DFT results

| formula | space group | functional | remark | enthalpy of formation [eV per atom] |
|---|---|---|---|---|
| Ag₂CdGeS₃Se | Cm, #8 | r2SCAN+SOC | doubtful: it includes the strain energy of another functional's geometry | -0.43 |
| Sc₄As₃Se | Pm3̄m, #221 | DFT (LDA) | - | -1.58 |
| NbSi₄GeC₄ | Cm, #8 | DFT-PBEsol | - | 0.12 |
| ZnIn₂Se₄ (zinc indium selenide) | I4̄, #82 | r2SCAN+D3(BJ) | - | -0.74 |
| YHfPt₄Ge₂ | P6̄m2, #187 | DFT (r2SCAN) | - | -0.99 |
| MgZnSn₂As₄ | I4̄, #82 | PET-OMAD-S (machine-learned potential) | - | -0.20 |
| SrCu₂ | Fd3̄m, #227 | optPBE-vdW | - | -0.02 |
| YScIn₂N₄ | Cmmm, #65 | DFT (r2SCAN) | - | -0.96 |